Calculated properties

Formula & Symmetry & Case & Theory & Remark & Result \\
\hline
KZnP & P6$_3$/mmc, hexagonal & +1% biaxial strain in the (0001) plane & r2SCAN & without LO-TO splitting & ω$_{max}$(Γ) 313 cm^-1 \\
Pb$_2$SnGe & P$\bar{4}$m2, tetragonal & -3% uniaxial strain along [110] & PET-OMAD-S (machine-learned potential) & - & elastic strain energy 2.381 meV/atom; uniaxial stress (tension positive) -0.726 GPa \\